DFT results

The reaction [C5H7O2]* + MoO2Cl2 → Cl* + [C5H7O2]MoO2Cl* at a full inhibitor layer of acetylacetone (enol) (bound by Hacac + OH* → C5H7O2* + H2O; 2.0 per nm²), less one molecule per cell, on amorphous TiO$_{2}$ film surface with an areal OH density of 4.1/nm² (1.46 nm² cell, gas at 10 Pa) was studied in transition-state theory on r²SCAN+rVV10 (remark: not checked against measurements; one patch of a glass that a learned potential made; the product can fall back, so it assumes a further step that takes 1 s; with estimated vibrations), where its log10 of the net rate per site in s⁻¹, ignoring competing reactions (250 °C) equals -4.7, its log10 of the net rate per site in s⁻¹, ignoring competing reactions (400 °C) equals -6.6 and its log10 of the net rate per site in s⁻¹, ignoring competing reactions (550 °C) equals -7.8.

The reaction O-H* + Ru(tmm)(CO)3 → O-Ru(CO)3(tmm·H)* (Ru(tmm)(CO)3 = tricarbonyl(trimethylenemethane)ruthenium) at a full inhibitor layer of (tert-butyl)(dimethylamino)dimethylsilane (bound by SiMe2(tBu)(NMe2) + H* → SiC6H15* + C2H7N; 2.1 per nm²), less one molecule per cell, on amorphous SiO$_{2}$ film surface with an areal OH density of 4.1/nm² (1.45 nm² cell, gas at 10 Pa) was studied in transition-state theory on rev-vdW-DF2//r²SCAN+rVV10 (remark: not checked against measurements; from a constrained structure, not a true saddle; one patch of a glass that a learned potential made; the product can fall back, so it assumes a further step that takes 1 s; the slab has a lower form; with estimated vibrations), where its log10 of the net rate per site in s⁻¹, ignoring competing reactions (150 °C) equals -12.8, its log10 of the net rate per site in s⁻¹, ignoring competing reactions (250 °C) equals -13.1 and its log10 of the net rate per site in s⁻¹, ignoring competing reactions (350 °C) equals -13.3.

The reaction N-H* + Ru(tmm)(CO)3 → N-Ru(CO)3(tmm·H)* (Ru(tmm)(CO)3 = tricarbonyl(trimethylenemethane)ruthenium) at a full inhibitor layer of 2,2,6,6-tetramethyl-3,5-heptanedione (enol) (bound by Hthd + NH2* → C11H19O2* + NH3; 1.7 per nm²) on amorphous Si3N4 with 4.3 NH2 and 4.3 NH per nm² (1.16 nm² cell, gas at 10 Pa) was studied in transition-state theory on optB88-vdW//r²SCAN+rVV10 (remark: not checked against measurements; from a constrained structure, not a true saddle; its edge-sharing tetrahedra may be unusually reactive; one patch of a glass that a learned potential made; the final products' energy is unknown; the slab has a lower form; with estimated vibrations), where its log10 of the net rate per site in s⁻¹, ignoring competing reactions (150 °C) equals -45.2, its log10 of the net rate per site in s⁻¹, ignoring competing reactions (250 °C) equals -36.7 and its log10 of the net rate per site in s⁻¹, ignoring competing reactions (350 °C) equals -30.9.

The reaction OH* + aniline → NHPh* + H2O on model Ru native oxide: disordered RuO$_{2}$ overlayer on Ru(0001), 3.8 OH per nm² (1.57 nm² cell, gas at 10 Pa) was studied in transition-state theory on rev-vdW-DF2//r²SCAN+rVV10 (remark: this method missed its lab check on sticking probabilities; a lower path may exist; its electronic state is in doubt; no saddle was found; one patch of a glass that a learned potential made), where its log10 of the net rate per site in s⁻¹, ignoring competing reactions (150 °C) equals -1.1, its log10 of the net rate per site in s⁻¹, ignoring competing reactions (250 °C) equals 1.7, its log10 of the net rate per site in s⁻¹, ignoring competing reactions (350 °C) equals 2.0 and its log10 of the net rate per site in s⁻¹, ignoring competing reactions (450 °C) equals 2.1.

The reaction O-[C3H9Si]* + HfCp(NMe2)3 → O-Hf(C5H5)(NMe2)2* + [C3H9Si]NMe2 (HfCp(NMe2)3 = (cyclopentadienyl)tris(dimethylamido)hafnium) at a full inhibitor layer of (dimethylamino)trimethylsilane (bound by SiMe3(NMe2) + H* → SiC3H9* + C2H7N; 2.5 per nm²), less one molecule per cell, on amorphous HfO$_{2}$ film surface with an areal OH density of 6.7/nm² (1.19 nm² cell, gas at 10 Pa) was studied in transition-state theory on HSE06-D3(BJ)//r²SCAN+rVV10 (remark: not checked against measurements; from a constrained structure, not a true saddle; one patch of a glass that a learned potential made; other bonds change too; the true top may be higher; with estimated vibrations), where its log10 of the net rate per site in s⁻¹, ignoring competing reactions (150 °C) equals -14.7, its log10 of the net rate per site in s⁻¹, ignoring competing reactions (250 °C) equals -12.8 and its log10 of the net rate per site in s⁻¹, ignoring competing reactions (350 °C) equals -11.5.

The reaction MoO2Cl2 → MoO2Cl* + Cl* at a full inhibitor layer of acetylacetone (enol) (bound by Hacac → C5H7O2* + ½ H2; 2.7 per nm²) on clean W(110) surface (1.48 nm² cell, gas at 10 Pa) was studied in transition-state theory on rev-vdW-DF2//r²SCAN+rVV10 (remark: not checked against measurements; from a constrained structure, not a true saddle; the top may be a constrained point on the way into the layer; with estimated vibrations), where its log10 of the net rate per site in s⁻¹, ignoring competing reactions (250 °C) equals -5.4, its log10 of the net rate per site in s⁻¹, ignoring competing reactions (400 °C) equals -4.3 and its log10 of the net rate per site in s⁻¹, ignoring competing reactions (550 °C) equals -3.6.

Within transition-state theory on r²SCAN+rVV10, the reaction GeCl4 → GeCl3* + Cl* on unpassivated, adsorbate-free p(2x2) Si$_{0.5}$Ge$_{0.5}$(100) with buckled surface dimers (1.22 nm² cell, gas at 10 Pa) (remark: this method missed its lab check on sticking probabilities; a lower path may exist; one random arrangement of the alloy) is found to have a log10 of the net rate per site in s⁻¹, ignoring competing reactions (150 °C) of 3.2, a log10 of the net rate per site in s⁻¹, ignoring competing reactions (250 °C) of 2.7, a log10 of the net rate per site in s⁻¹, ignoring competing reactions (350 °C) of 2.4 and a log10 of the net rate per site in s⁻¹, ignoring competing reactions (450 °C) of 2.2.

The reaction [C8H17S]* + HfCp(NMe2)3 → NMe2* + [C8H17S]Hf(C5H5)(NMe2)2 (HfCp(NMe2)3 = (cyclopentadienyl)tris(dimethylamido)hafnium) at a full inhibitor layer of 1-octanethiol (bound by OctSH → C8H17S* + ½ H2; 6.1 per nm²), less one molecule per cell, on clean Cu(111) surface (1.48 nm² cell, gas at 10 Pa) was studied in transition-state theory on optB88-vdW//r²SCAN+rVV10 (remark: not checked against measurements; a lower path may exist; from a constrained structure, not a true saddle; the final products' energy is unknown; with estimated vibrations), where its log10 of the net rate per site in s⁻¹, ignoring competing reactions (150 °C) equals -70.9, its log10 of the net rate per site in s⁻¹, ignoring competing reactions (250 °C) equals -57.8 and its log10 of the net rate per site in s⁻¹, ignoring competing reactions (350 °C) equals -48.9.

Within transition-state theory on rev-vdW-DF2//r²SCAN+rVV10, the reaction MoO2Cl2 → MoO2Cl* + Cl* at a full inhibitor layer of 3-hexyne (bound by hexyne → C6H9* + ½ H2; 3.4 per nm²), less one molecule per cell, on clean Co(0001) surface (1.47 nm² cell, gas at 10 Pa) (remark: not checked against measurements; from a constrained structure, not a true saddle; the product can fall back, so it assumes a further step that takes 1 s; the reference layer relaxed to a lower form; with estimated vibrations) is found to have a log10 of the net rate per site in s⁻¹, ignoring competing reactions (250 °C) of 0.5, a log10 of the net rate per site in s⁻¹, ignoring competing reactions (400 °C) of 0.4 and a log10 of the net rate per site in s⁻¹, ignoring competing reactions (550 °C) of 0.1.

Within transition-state theory on HSE06-D3(BJ)//r²SCAN+rVV10, the reaction O-H* + MoCp2H2 → O-MoH(C5H5)2* + H2 (MoCp2H2 = bis(cyclopentadienyl)dihydridomolybdenum) on hydroxylated monoclinic ZrO2(-111), with 4.5 bridging OH per nm² (1.33 nm² cell, gas at 10 Pa) (remark: r2SCAN+rVV10 missed its lab check on sticking probabilities; includes a rearrangement of the surface; with estimated vibrations) is found to have a log10 of the net rate per site in s⁻¹, ignoring competing reactions (150 °C) of -12.6, a log10 of the net rate per site in s⁻¹, ignoring competing reactions (250 °C) of -10.1, a log10 of the net rate per site in s⁻¹, ignoring competing reactions (350 °C) of -8.6 and a log10 of the net rate per site in s⁻¹, ignoring competing reactions (450 °C) of -7.5.

Within transition-state theory on r²SCAN+rVV10, the reaction O-H* + HfI4 → O-HfI3* + HI on amorphous Al2O3 with 7.2 OH per nm² (1.11 nm² cell, gas at 10 Pa) (remark: this method missed its lab check on sticking probabilities; a higher saddle may lie on the way; a lower path may exist; includes a surface proton's move; one patch of a glass that a learned potential made; other bonds change too; the slab has a lower form) is found to have a log10 of the net rate per site in s⁻¹, ignoring competing reactions (150 °C) of 1.7, a log10 of the net rate per site in s⁻¹, ignoring competing reactions (250 °C) of 3.8, a log10 of the net rate per site in s⁻¹, ignoring competing reactions (350 °C) of 3.9 and a log10 of the net rate per site in s⁻¹, ignoring competing reactions (450 °C) of 3.9.

The reaction Ru(tmm)(CO)3 → Ru(tmm)(CO)2* + CO* (Ru(tmm)(CO)3 = tricarbonyl(trimethylenemethane)ruthenium) at a full inhibitor layer of hexanethiol (bound by HexSH → C6H13S* + ½ H2; 5.7 per nm²), less one molecule per cell, on bare Ru(0001) (1.57 nm² cell, gas at 10 Pa) was studied in transition-state theory on rev-vdW-DF2//r²SCAN+rVV10 (remark: not checked against measurements; from a constrained structure, not a true saddle; the inhibitors move aside, over an unknown barrier; the top may be a constrained point on the way into the layer; with estimated vibrations), where its log10 of the net rate per site in s⁻¹, ignoring competing reactions (150 °C) equals -12.0, its log10 of the net rate per site in s⁻¹, ignoring competing reactions (250 °C) equals -9.9 and its log10 of the net rate per site in s⁻¹, ignoring competing reactions (350 °C) equals -8.6.

The reaction N-H* + HfCl4 → N-HfCl3* + HCl on NH-functionalized TiN(111) with all sites of the next N plane taken by NH (0.93 nm² cell, gas at 10 Pa) was studied in transition-state theory on r²SCAN+rVV10 (remark: this method missed its lab check on sticking probabilities), where its log10 of the net rate per site in s⁻¹, ignoring competing reactions (150 °C) equals 4.2, its log10 of the net rate per site in s⁻¹, ignoring competing reactions (250 °C) equals 4.1, its log10 of the net rate per site in s⁻¹, ignoring competing reactions (350 °C) equals 4.1 and its log10 of the net rate per site in s⁻¹, ignoring competing reactions (450 °C) equals 4.0.

Within transition-state theory on rev-vdW-DF2//r²SCAN+rVV10, the reaction Ru(tmm)(CO)3 → Ru(tmm)(CO)2* + CO (Ru(tmm)(CO)3 = tricarbonyl(trimethylenemethane)ruthenium) at a full inhibitor layer of butanethiol (bound by BuSH + OH* → C4H9S* + H2O; 5.2 per nm²) on amorphous InGaZnO$_{4}$ film surface with an areal OH density of 6.9/nm² (1.16 nm² cell, gas at 10 Pa) (remark: not checked against measurements; from a constrained structure, not a true saddle; one patch of a glass that a learned potential made; the final products' energy is unknown; the slab has a lower form; with estimated vibrations) is found to have a log10 of the net rate per site in s⁻¹, ignoring competing reactions (150 °C) of -68.6, a log10 of the net rate per site in s⁻¹, ignoring competing reactions (250 °C) of -55.6 and a log10 of the net rate per site in s⁻¹, ignoring competing reactions (350 °C) of -46.7.

Within transition-state theory on ωB97M-V//r²SCAN+rVV10, the reaction [C4H9O3P]H* + HfCl4 → [C4H9O3P]HfCl3* + HCl at a full inhibitor layer of butylphosphonic acid (bound by BuPO3H2 + H* → PC4H10O3* + H2; 5.1 per nm²) on Si(100) (2×1) reconstructed surface with every dimer atom capped by one H (1.18 nm² cell, gas at 10 Pa) (remark: not checked against measurements; a chelated product may be lower; from a constrained structure, not a true saddle; the products lie above the transition state; with estimated vibrations) is found to have a log10 of the net rate per site in s⁻¹, ignoring competing reactions (150 °C) of -16.3, a log10 of the net rate per site in s⁻¹, ignoring competing reactions (250 °C) of -12.8 and a log10 of the net rate per site in s⁻¹, ignoring competing reactions (350 °C) of -10.5.

Within transition-state theory on HSE06-D3(BJ)//r²SCAN+rVV10, the reaction N-H* + RuCp2 → N-Ru(C5H5)* + CpH (RuCp2 = bis(cyclopentadienyl)ruthenium) on AlN(0001) with three NH$_{2}$ and one NH$_{3}$ per four surface Al atoms (1.00 nm² cell, gas at 10 Pa) (remark: r2SCAN+rVV10 missed its lab check on sticking probabilities; the polar slab has an unscreened field) is found to have a log10 of the net rate per site in s⁻¹, ignoring competing reactions (150 °C) of -37.0, a log10 of the net rate per site in s⁻¹, ignoring competing reactions (250 °C) of -29.8, a log10 of the net rate per site in s⁻¹, ignoring competing reactions (350 °C) of -24.9 and a log10 of the net rate per site in s⁻¹, ignoring competing reactions (450 °C) of -21.4.